Computed values

When Co$_{2}$CuNb$_{3}$ (P-3m1) (-1% uniaxial strain along [11-20]) is calculated with HSE06, the volume per atom is 14.0 Å^3/atom.

When Hf$_{2}$Mg$_{3}$Pd$_{3}$TiZr$_{3}$ (Cmm2) is calculated with SOGGA, the electronic DOS in a window of about ±0.4 eV centered on the Fermi energy is 0.614 states/eV per atom.

We ran r2SCAN on FeV$_{4}$W$_{3}$ (Im-3m) (+5.4% shear strain between [110] and [001]) and found that its lowest zone-center optical phonon frequency (negative if imaginary) is 138.1 cm-1.

We ran LDA on Mo6BGe2 (P-31m) and found that its heat of formation is 0.19 eV atom⁻¹.

We ran HSE06 on Pb5Se4Te (C2/m) and found that its volume per atom is 30.4 Å^3/atom.

When LaLuCu2O2Se2 (P4mm) is calculated with mTASK, the reciprocal of the direction-averaged inverse hole effective mass is 0.761 mₑ.

When YTeF (C2/m) is calculated with PET-MAD-S 1.6 (machine-learned potential), the volume per atom is 24.5 Å^3/atom.

When AlGaS$_{4}$Sr (P4/nbm) is calculated with r2SCAN, the calculated electronic band gap is 3.11 eV.

When Ir$_{2}$Pt (Immm) (on the lattice of Ir2Ni) is calculated with r2SCAN, the lowest zone-center optical phonon frequency (negative if imaginary) is 143.4 cm-1, the dimensionless electron–phonon coupling λ$_{el}$-ph is 0.348 and the average distance an electron travels between collisions at 300 K is 9.546 nm.

When AgCuMgSiTe$_{4}$ (I-4) is calculated with HSE06, the average electron effective mass is 0.16 mₑ.

When Ge$_{2}$NiPd$_{2}$Ru (P-4m2) (+0.5% uniaxial strain along [001]) is calculated with PET-OMat-S (machine-learned potential), the lowest zone-center optical phonon frequency (negative if imaginary) is 69.52 cm-1.

When CLu$_{4}$NO$_{2}$ (I4/mmm) is calculated with optB88-vdW (remark: doubtful: it includes the strain energy of another functional's geometry), the heat of formation is -2.33 eV atom⁻¹.

When C$_{2}$NbSi$_{2}$Ti$_{3}$ (Pmm2) is calculated with r2SCAN, the volume per atom is 13.8 Å^3/atom.

We ran PBEsol+DMFT on AsBaNi$_{2}$Sb (I4mm) and found that its maximum dynamically screened moment of a d shell in the paramagnetic state is 0.072 Bohr magnetons, its maximum instantaneous local moment of a d shell is 0.975 Bohr magnetons and its quasiparticle mass enhancement factor m*/m$_{b}$ is 1.262.

We ran PBEsol on Pb$_{5}$Rh$_{4}$Sn$_{3}$ (P-43m) (+1.2% uniaxial strain along [110]) and found that its calculated electronic band gap is 0.00 eV.

We ran GAM on Ba$_{4}$BiBrTe$_{2}$ (I4/mmm) and found that its heat of formation is -1.37 eV atom⁻¹.

When TaNb5S6 (P-31m) (+3% biaxial strain in the (0001) plane) is calculated with MACE-MPA-0 (machine-learned potential), the volume per atom is 16.2 Å^3/atom.

We ran PBEsol on Zr2FeGe (P21/m) and found that its elastic Debye temperature θ$_{D}$ is 344.6 K.

We ran PET-MAD-S 1.6 (machine-learned potential) on PdInSn (Cmmm) (remark: without LO-TO splitting) and found that its maximum zone-center phonon frequency (no LO-TO splitting) is 184 cm-1.

We ran r2SCAN on C$_{4}$Si$_{3}$W (Amm2) and found that its volume per atom is 11.1 Å^3/atom.

When BaCuGaPd (R3m) is calculated with TM, the electronic DOS in a window of about ±0.2 eV centered on the Fermi energy is 0.643 states/eV per atom and the average Fermi velocity is 4.858 10⁵ m/s.

We ran PBEsol on MoO$_{12}$Y$_{6}$ (R-3) (-3% uniaxial strain along [11-20]) and found that its static relative permittivity is 26.1.

When MoPt2Cu (P4/mmm) is calculated with RPA@r2SCAN (remark: doubtful: it includes the strain energy of another functional's geometry), the heat of formation is -0.30 eV atom⁻¹.

We ran BLYP on HfK$_{2}$PbTe$_{4}$ (P2/m) (at 2 GPa) and found that its volume per atom is 35.7 Å^3/atom.